DD-PBE0 on HSE06 geometries run on w-aluminium nitride, Li on the Al site paired with Ge on the Al site, charge 0, spin 1/2, about Cs symmetry, nucleus: Al with 4 N at 1.87 to 1.91 Å, 1.89 Å from the atom with the most spin, mean of 2 alike finished: e²qQ/h of ²⁷Al = 5.48 MHz, spin density integrated over the atom's Voronoi cell = -0.003 electrons